α-cristobalite SiO2(101) with 4.9 single silanols per nm², reaction O-SiHCl2* + H2 → O-SiH2Cl* + HCl (co-reactant's ligand exchange; following O-H* + SiHCl3 → O-SiHCl2* + HCl; the grafted Si is bonded to one O of the surface), 1.63 nm² cell; HSE06-D3(BJ)//r²SCAN+rVV10 with a ωB97M-V cluster correction (remark: r2SCAN+rVV10 missed its lab check on barriers); activation barrier (from the adsorbed state): 2.19 eV; transition-state energy (relative to the separated reactants): 2.12 eV; reverse barrier (from the adsorbed products): 1.31 eV